DFT results

Calculations on gold(III) oxide [Fdd2] with DD-r2SCANH with spin-orbit coupling yield a calculated E$_g$ of 2.3 eV.
With r²SCAN, we obtain for ScNi5 [P6/mmm] a G of 86 GPa and an E of 222 GPa.
Calculations on Zr$_3$CBi [Cmcm] with r²SCAN yield a ΔH$_f$ of -0.7 eV per atom.
Calculations on PtCaGe$_2$ [Immm] with r²SCAN yield a ΔH$_f$ of -0.8 eV per atom.
With r2SCAN+rVV10, we obtain for the (101) surface of Ba2Bi [I4/mmm] an electron work function of 2.3 eV.
With r2SCAN, with independent particles, we obtain for FeSi-type rhenium monosilicide an imaginary part of the film's refractive index at 365 nm of 1.89 and a thin-film refractive index (n) at λ = 365 nm of 3.46.
With HSE06, we obtain for Ga$_4$CdP$_4$S [Cm] a calculated E$_g$ of 2.4 eV.
Calculations on SrBiO3 [P21/c] with r2SCAN+rVV10 yield a magnetic moment of 0.0 μB/atom.
Calculations on ordered Ba$_{0.5}$Sr$_{0.5}$TiO$_3$ [P4/mmm] with r2SCANh yield a V/N of 12 Å3/atom.
With r²SCAN, we obtain for IrSbS [Pca2$_1$] a lattice thermal conductivity along the most conductive direction at room temperature (BTE, r2SCAN) of 22.55 W/m-K.
Calculations on the (2 0 1) facet of La$_2$Te [Pnma] with r2SCAN+rVV10 (remark: perhaps lowered by a distortion) yield a surface energy σ of 0.8 J/m².
Calculations on ZrMg$_4$N$_4$ [P-1] with DD-r2SCANH with spin-orbit coupling yield a calculated E$_g$ of 3.0 eV.
With r2SCAN+U, we obtain for Li2FeW2O8 [P-1] a magnetic moment of 0.0 μB/atom.
Calculations on Tc8Rh [I4/mmm] with r2SCAN+DMFT at 600 K with a fixed double counting, paramagnetic, with an assumed rate for phonons (remark: with mostly assumed scattering) yield an electrical resistivity at 600 K from dynamical mean-field theory of 11 μΩ·cm and a thermoelectric power calculated within DMFT at 600 K of 2.9 μV K⁻¹.
Calculations on tetragonal V2CoNa2O7 [P-42_1m] with r2SCAN+U (remark: without LO-TO splitting) yield an ω$_{max}$(Γ) of 932 1/cm.
With r²SCAN, we obtain for TaNb2B4 [Immm] a ρ$_{ph}$(300 K) along the best-conducting direction (r2SCAN) of 8.18 μΩ·cm, a resistivity ratio of the least conductive to the most conductive direction at the r2SCAN level of 1.39, a phonon-limited resistivity at 77 K from the Ziman formula (r2SCAN) of 0.81 μΩ·cm, a r2SCAN relative temperature coefficient of the electron-phonon resistivity, d(ln ρ)/dT, at room temperature of 0.454 % per K, a τ$_{Drude}$ (300 K, r2SCAN) of 14.2 fs and a r2SCAN plasma frequency of 5.90 eV.
With r²SCAN, we obtain for CoHf6N4 [Cmcm] a G of 141 GPa and an E of 349 GPa.
With r2SCAN+DMFT at 600 K with no U on the anions, we obtain for K3V3O8 [P-3m1] a photon energy at α = 5 × 10⁴ cm⁻¹ for an insulator in DMFT of 2.2 eV, a solar-weighted absorptance of a 200 nm layer from dynamical mean-field theory of 42.1 % and a DMFT-calculated linear absorption coefficient for 633 nm light of 2.0 per μm.
Calculations on the (0001) facet of Ti$_8$C$_5$ [R-3m] with r²SCAN yield a surface energy σ of 2.6 J/m².
With r2SCAN+rVV10, we obtain for NaKSO$_4$ [P3m1] a magnetic moment of 0.0 μB/atom.
Calculations on ZnSrSi [P6$_3$/mmc] with r²SCAN yield a ΔH$_f$ of -0.5 eV per atom.
With r²SCAN, we obtain for Cd$_2$PI [I-42d] a V/N of 32 Å3/atom.
With r2SCAN+U, we obtain for Fe$_8$Co$_3$ZnO$_{16}$ [P-4m2] a Λ$_{50}$ (r2SCAN+U phonon BTE, 300 K) of 187.3 nm and a four-phonon contribution to the total scattering rate of heat-carrying phonons at room temperature (BTE, r2SCAN+U) of 4.5 %.
Calculations on TiTa6W5 [Immm] with r²SCAN yield a G of 85 GPa and an E of 229 GPa.
Calculations on Sc3Al5O12 [Ia-3d] with GW (G0W0@r2SCAN) yield a calculated E$_g$ of 7.0 eV.
With r²SCAN, we obtain for HfZr2Ni [Cmcm] a magnetic moment of 0.0 μB/atom.
With r²SCAN, we obtain for tetragonal molybdenum digermanide a ΔH$_f$ of -0.1 eV per atom.
With r²SCAN, we obtain for Zn$_2$MnBa$_2$As$_2$O$_2$ [I4/mmm] a ΔH$_f$ of -1.6 eV per atom.
Calculations on Ag2InAlO4 [P-3m1] with r²SCAN yield a κ$_L$ along a at room temperature (BTE, r2SCAN) of 14.15 W/m-K, a lattice contribution to the thermal conductivity along b at room temperature (Boltzmann transport, r2SCAN meta-GGA) of 14.15 W/m-K, a phonon thermal conductivity along the c axis at room temperature from r2SCAN Boltzmann transport calculations of 18.05 W/m-K, a Λ$_{50}$ at room temperature (phonon BTE, r2SCAN) of 39.8 nm, a lattice contribution to the thermal conductivity at room temperature (directional average, single isotope per element, r2SCAN + BTE) of 15.58 W/m-K and a relative weight of four-phonon processes in the scattering of heat-conducting phonons at room temperature (r2SCAN Boltzmann transport) of 13.0 %.
With r²SCAN, we obtain for the (112) surface of Sc3AuO [Imma] a surface energy σ of 1.7 J/m².
With r²SCAN, we obtain for Magnéli phase V$_5$O$_9$ a bulk modulus K of 213 GPa.
Calculations on Ag2ZnGeTe4 [I-4] with r2SCAN+rVV10 yield a κ$_L$ along a at room temperature (BTE, r2SCAN) of 1.27 W/m-K, a lattice contribution to the thermal conductivity along b at room temperature (Boltzmann transport, r2SCAN meta-GGA) of 1.27 W/m-K, a phonon thermal conductivity along the c axis at room temperature from r2SCAN Boltzmann transport calculations of 1.24 W/m-K, a Λ$_{50}$ at room temperature (phonon BTE, r2SCAN) of 45.5 nm, a lattice contribution to the thermal conductivity at room temperature (directional average, single isotope per element, r2SCAN + BTE) of 1.27 W/m-K and a relative weight of four-phonon processes in the scattering of heat-conducting phonons at room temperature (r2SCAN Boltzmann transport) of 26.7 %.